Formula	Space group	Case	Method	Remark	⁹¹Zr dipolar hyperfine term T (A∥ = a_iso + 2T) [MHz]
monoclinic zirconium(IV) oxide	P21/c	pair made of a substitutional silicon impurity at the zirconium site and a substitutional chlorine impurity at the oxygen site (SiZr–ClO), charge 0, spin 1/2, on the O site with 3 Zr at a mean 2.09 Å, about C1 symmetry, nucleus: Zr with 7 O at 2.07 to 2.27 Å, 3.18 Å from the atom with the most spin	r²SCAN on HSE06 geometries	hardly checked against measurements for such a metal; this charge is never the stable one; the orbital term is left out, and may be large; the isotropic part lacks core polarization; in a test radical the isotropic part was over 25% off the all-electron value	-6.60